{"formula": "Sr3Ag7Al2", "sg": "R-3m", "xc": "DFT-r2SCAN", "ε2^inter(0.5 eV)": 172, "ε2^inter(0.75 eV)": 82, "ε2^inter(1 eV)": 36, "ε2^inter(1.25 eV)": 25, "ε2^inter(1.5 eV)": 18, "ε2^inter(2 eV)": 9.0}
{"formula": "LaP6N12H4", "sg": "Aem2", "xc": "DFT-r2SCAN", "Nv at 300 K [per cm³]": 7.3e+19, "VB1–VB2 splitting in the spin channel of the VBM [eV]": 0.10}